Calculations on HfNb$_{4}$ (space group C2/m, #12) with PBEsol yield a Θ$_{D}$ (elastic) of 236.7 K.
Calculations on Hf$_{2}$Ti$_{4}$NiSb (space group Pm, #6) with PET-OMat-S (machine-learned potential) yield a mean atomic volume of 18 Å3/atom.
Calculations on La$_{2}$AgAuO$_{4}$ (space group P$\bar{1}$, #2) (+2% [010] uniaxial strain) with SCAN yield an electron effective mass of 0.62 m_e.
Calculations on WIrCo$_{2}$ (space group Cmcm, #63) (+0.8% biaxial strain parallel to (010)) with PET-OMat-S (machine-learned potential) yield a mean atomic volume of 13 Å3/atom.
Calculations on Ba3Mg2Cu2Bi4 (space group P-3m1) (+2% biaxial strain in the (0001) plane) with vdW-DF2 yield a mean atomic volume of 37 Å3/atom.
Calculations on CH$_{4}$N$_{2}$Se (space group P$\bar{4}$2$_{1}$m, #113) (+2% biaxial strain parallel to (001)) with HSE06+BSE yield a binding energy of the lowest Q = 0 exciton of 2.324 eV and a lowest optically allowed excitonic transition energy of 3.354 eV.
With v2-sregTM, we obtain for In$_{4}$NAs$_{3}$ (space group P3m1, #156) (+1% [0001] uniaxial strain) a DOS near E$_{F}$ (about ±0.2 eV) of 0.091 states/eV per atom.
Calculations on Ti$_{4}$CoAu$_{8}$Al$_{3}$ (space group P4/mmm, #123) (under 8 GPa pressure) with PBEsol yield a net spin moment of 0.2 μ_B/atom.
With WC, we obtain for V$_{2}$MoO$_{6}$ (space group P$\bar{3}$1m, #162) a net spin moment of 0.4 μ_B/atom.
With r2SCAN, we obtain for BaPd$_{4}$O$_{8}$ (space group R$\bar{3}$m, #166) (remark: doubtful) a c lattice constant of 18.74 Å.
Calculations on InBNSb (space group P3m1, #156) with rev-vdW-DF2 yield a formation energy per atom of 0.3 eV per atom.
With PBEsol, we obtain for Cr4Mg (space group I4/m) (on the lattice of Cr4Al) a bulk elastic modulus of 233 GPa.